Simulation summary

When Se-doped monoclinic Hf0.5Zr0.5O2 (P21/c) with Se on 6.25% of anion sites (fully relaxed Hf16Zr16O60Se4 supercell, one special quasi-random structure) is calculated with r2SCAN+rVV10 (remark: not checked against measurements), the ⟨ε∞⟩ is 5.42.
We ran r2SCAN+rVV10 on Ba/Nb co-substituted HfO2 (monoclinic, P21/c) with cation fractions of 6.25% and 12.5%, respectively (fully relaxed Hf26Nb4Ba2O64 supercell, one special quasi-random structure) (remark: not checked against measurements) and found that its ⟨ε∞⟩ is 4.79.